Calculated properties

| compound | space group | system | functional | remark | result |
|---|---|---|---|---|---|
| CuCaBaO3 | No. 2 | - | hybrid DFT (HSE06) | - | density of states N(E) averaged over approximately EF ± 0.4 eV 0.087 states/eV per atom |
| Zr3Nb2MoN6 | P3m1 | Ta substituting for Nb (site 2 of 2), 1 in 8 | DFT-PBEsol | - | density of states N(E) averaged over approximately EF ± 0.4 eV 0.397 states/eV per atom |
| Sc2Pt4AlSi3 | P-4m2 | In substituting for Si (8-fold site), 1 in 12 | MS1 | - | density of states N(E) averaged over approximately EF ± 0.4 eV 0.529 states/eV per atom |
| Ru2B3 | P63/mmc | - | DFT (LDA) | - | density of states N(E) averaged over approximately EF ± 0.4 eV 0.203 states/eV per atom |
| Ti3TaN | Pm-3m | C substituting for N, 1 in 8 | r2SCAN-L | - | density of states N(E) averaged over approximately EF ± 0.4 eV 0.671 states/eV per atom |
| Al2ZnBa2 | No. 12 | - | optB88-vdW | - | density of states N(E) averaged over approximately EF ± 0.4 eV 0.730 states/eV per atom |
| MnVSe3 | Pm | neutral Se vacancy (next to 3 Mn and 1 V), 30-atom cell | mBEEF | doubtful: the cells may be in different spin or electronic states, so their differences needn't come from the stated change | density of states N(E) averaged over approximately EF ± 0.4 eV 0.397 states/eV per atom; total spin magnetic moment of the cell 0.032 μB |
| AgAu3In | C2/c | - | DFT (r2SCAN) | - | density of states N(E) averaged over approximately EF ± 0.4 eV 0.283 states/eV per atom |
| Hf6CN5 | No. 65 | - | hybrid DFT (HSE06) | - | density of states N(E) averaged over approximately EF ± 0.4 eV 0.226 states/eV per atom |
| 2H-NbSe2 | - | Pt_Nb center, 1 in every 8 substituted | rVV10 | doubtful: the average over energy may be far from the value at the Fermi level itself, and can even change the other way | density of states N(E) averaged over approximately EF ± 0.4 eV 0.521 states/eV per atom |
| SrPdZnGa | R3m | Ba substituting for Sr, 1 in 8 | hybrid DFT (HSE06) | - | density of states N(E) averaged over approximately EF ± 0.4 eV 0.372 states/eV per atom |
| TiSc2N3 | No. 139 | B_N center (next to 5 Sc and 1 Ti), 1 in every 15 substituted | rev-vdW-DF2 | - | density of states N(E) averaged over approximately EF ± 0.4 eV 0.192 states/eV per atom |